Relaxed structures from a DFT study of the reaction O2 → O* + O* (dissociative adsorption) on bare W(110)

They can include metastable forms and reference structures, such as a clean host or a free molecule. Learned potentials proposed many of the starting structures, and made any amorphous part.

A slab (O2W64), relaxed in r2SCAN+rVV10 with the first 32 atoms held:
66
Lattice="10.9511 0 0 -3.6504 10.3248 0 0 0 25" pbc="T T F"
W 0.913 1.291 6
W 3.65 1.291 6
W 6.388 1.291 6
W 9.126 1.291 6
W 0 3.872 6
W 2.738 3.872 6
W 5.475 3.872 6
W 8.213 3.872 6
W -0.913 6.453 6
W 1.825 6.453 6
W 4.563 6.453 6
W 7.301 6.453 6
W -1.825 9.034 6
W 0.913 9.034 6
W 3.65 9.034 6
W 6.388 9.034 6
W 0 0 8.235
W 2.738 0 8.235
W 5.476 0 8.235
W 8.213 0 8.235
W -0.913 2.581 8.235
W 1.825 2.581 8.235
W 4.563 2.581 8.235
W 7.301 2.581 8.235
W -1.825 5.162 8.235
W 0.913 5.162 8.235
W 3.65 5.162 8.235
W 6.388 5.162 8.235
W -2.738 7.744 8.235
W 0 7.744 8.235
W 2.738 7.744 8.235
W 5.475 7.744 8.235
W 0.918 1.291 10.476
W 3.656 1.28 10.472
W 6.385 1.287 10.494
W 9.132 1.291 10.476
W 0.003 3.871 10.477
W 2.737 3.873 10.478
W 5.481 3.866 10.503
W 8.219 3.871 10.48
W -0.91 6.45 10.483
W 4.568 6.445 10.482
W 7.313 6.448 10.469
W 1.823 6.457 10.469
W -1.821 9.032 10.482
W 0.917 9.028 10.469
W 3.645 9.031 10.479
W 6.393 9.028 10.475
W 2.75 0.001 12.62
W -0.908 2.572 12.647
W 1.825 2.577 12.624
W 9.119 5.142 12.639
W 0.917 5.16 12.639
W -2.723 7.717 12.634
W 0.017 7.746 12.64
W 5.488 7.734 12.623
W 2.745 7.762 12.633
W -3.627 10.315 12.642
W 4.648 10.262 12.628
W 5.491 0.023 12.703
W 7.385 2.503 12.684
W 4.516 2.606 12.714
W 6.394 5.141 12.697
W 3.6 5.198 12.655
O 5.938 1.672 13.861
O 4.951 4.282 13.855

A slab (O2W64), relaxed in r2SCAN+rVV10 with the first 32 atoms held:
66
Lattice="10.9511 0 0 -3.6504 10.3248 0 0 0 25" pbc="T T F"
W 0.913 1.291 6
W 3.65 1.291 6
W 6.388 1.291 6
W 9.126 1.291 6
W 0 3.872 6
W 2.738 3.872 6
W 5.475 3.872 6
W 8.213 3.872 6
W -0.913 6.453 6
W 1.825 6.453 6
W 4.563 6.453 6
W 7.301 6.453 6
W -1.825 9.034 6
W 0.913 9.034 6
W 3.65 9.034 6
W 6.388 9.034 6
W 0 0 8.235
W 2.738 0 8.235
W 5.476 0 8.235
W 8.213 0 8.235
W -0.913 2.581 8.235
W 1.825 2.581 8.235
W 4.563 2.581 8.235
W 7.301 2.581 8.235
W -1.825 5.162 8.235
W 0.913 5.162 8.235
W 3.65 5.162 8.235
W 6.388 5.162 8.235
W -2.738 7.744 8.235
W 0 7.744 8.235
W 2.738 7.744 8.235
W 5.475 7.744 8.235
W 0.909 1.294 10.483
W 3.638 1.296 10.469
W 6.383 1.298 10.481
W 9.128 1.287 10.469
W -0.004 3.873 10.477
W 2.732 3.873 10.481
W 5.47 3.878 10.503
W 8.214 3.871 10.477
W -0.918 6.452 10.476
W 1.818 6.453 10.476
W 4.566 6.456 10.495
W 7.296 6.463 10.472
W -1.829 9.037 10.482
W 0.908 9.04 10.475
W 3.655 9.037 10.479
W 6.383 9.04 10.469
W 2.723 0.026 12.634
W 5.463 0.01 12.623
W 1.833 2.602 12.639
W 10.035 2.585 12.639
W -1.824 5.166 12.625
W 0.908 5.172 12.647
W 8.201 7.742 12.62
W -0.024 7.754 12.643
W 2.653 7.806 12.628
W 4.555 10.307 12.633
W 7.284 10.322 12.64
W 7.351 2.545 12.655
W 4.558 2.602 12.697
W 6.435 5.138 12.714
W 3.566 5.242 12.684
W 5.461 7.721 12.703
O 6.001 3.462 13.855
O 5.014 6.071 13.862

A slab (O2W64), relaxed in r2SCAN+rVV10 with the first 32 atoms held:
66
Lattice="10.9511 0 0 -3.6504 10.3248 0 0 0 25" pbc="T T F"
W 0.913 1.291 6
W 3.65 1.291 6
W 6.388 1.291 6
W 9.126 1.291 6
W 0 3.872 6
W 2.738 3.872 6
W 5.475 3.872 6
W 8.213 3.872 6
W -0.913 6.453 6
W 1.825 6.453 6
W 4.563 6.453 6
W 7.301 6.453 6
W -1.825 9.034 6
W 0.913 9.034 6
W 3.65 9.034 6
W 6.388 9.034 6
W 0 0 8.235
W 2.738 0 8.235
W 5.476 0 8.235
W 8.213 0 8.235
W -0.913 2.581 8.235
W 1.825 2.581 8.235
W 4.563 2.581 8.235
W 7.301 2.581 8.235
W -1.825 5.162 8.235
W 0.913 5.162 8.235
W 3.65 5.162 8.235
W 6.388 5.162 8.235
W -2.738 7.744 8.235
W 0 7.744 8.235
W 2.738 7.744 8.235
W 5.475 7.744 8.235
W 0.921 1.284 10.486
W 3.658 1.281 10.489
W 6.395 1.286 10.476
W 9.134 1.292 10.468
W -0.003 3.879 10.466
W 2.744 3.867 10.498
W 5.487 3.868 10.488
W 8.215 3.877 10.483
W 4.572 6.447 10.486
W 7.311 6.448 10.473
W -0.913 6.453 10.481
W 1.818 6.453 10.466
W -1.817 9.027 10.473
W 0.909 9.031 10.483
W 3.652 9.027 10.468
W 6.395 9.029 10.478
W 7.37 2.516 12.624
W -0.891 2.578 12.641
W 0.914 5.162 12.64
W 9.109 5.154 12.642
W -2.72 7.731 12.638
W 2.75 7.725 12.641
W 5.494 7.746 12.62
W 0.003 7.764 12.642
W 1.91 10.283 12.624
W 4.584 10.311 12.646
W 7.304 10.307 12.62
W 2.773 0.02 12.708
W 4.63 2.534 12.722
W 1.764 2.626 12.653
W 6.38 5.122 12.708
W 3.587 5.206 12.653
O 3.083 1.701 13.858
O 4.9 4.27 13.859

A slab (O2W64), relaxed in r2SCAN+rVV10 with the first 32 atoms held:
66
Lattice="10.9511 0 0 -3.6504 10.3248 0 0 0 25" pbc="T T F"
W 0.913 1.291 6
W 3.65 1.291 6
W 6.388 1.291 6
W 9.126 1.291 6
W 0 3.872 6
W 2.738 3.872 6
W 5.476 3.872 6
W 8.213 3.872 6
W -0.913 6.453 6
W 1.825 6.453 6
W 4.563 6.453 6
W 7.301 6.453 6
W -1.825 9.034 6
W 0.913 9.034 6
W 3.65 9.034 6
W 6.388 9.034 6
W 0 0 8.235
W 2.738 0 8.235
W 5.476 0 8.235
W 8.213 0 8.235
W -0.913 2.581 8.235
W 1.825 2.581 8.235
W 4.563 2.581 8.235
W 7.301 2.581 8.235
W -1.825 5.162 8.235
W 0.913 5.162 8.235
W 3.65 5.162 8.235
W 6.388 5.162 8.235
W -2.738 7.744 8.235
W 0 7.744 8.235
W 2.738 7.744 8.235
W 5.476 7.744 8.235
W 0.92 1.288 10.475
W 3.66 1.281 10.469
W 6.392 1.285 10.481
W 9.128 1.284 10.476
W 0.001 3.877 10.479
W 2.747 3.869 10.481
W 5.483 3.868 10.503
W 8.216 3.875 10.495
W -0.905 6.45 10.469
W 1.821 6.454 10.469
W 4.562 6.453 10.478
W 7.312 6.451 10.472
W -1.821 9.031 10.482
W 0.917 9.032 10.483
W 3.653 9.031 10.478
W 6.39 9.028 10.476
W 5.492 0.013 12.639
W -0.825 2.522 12.628
W 1.84 2.572 12.622
W 0.898 5.149 12.633
W 0.003 7.726 12.64
W 2.742 7.74 12.64
W 5.479 7.745 12.624
W 8.216 7.731 12.62
W -3.633 10.306 12.643
W -0.882 10.319 12.634
W 4.574 10.323 12.648
W 7.404 2.528 12.684
W 4.586 2.583 12.698
W 9.109 5.14 12.704
W 3.6 5.198 12.655
W 6.349 5.197 12.714
O 4.915 4.23 13.855
O 7.704 4.17 13.862
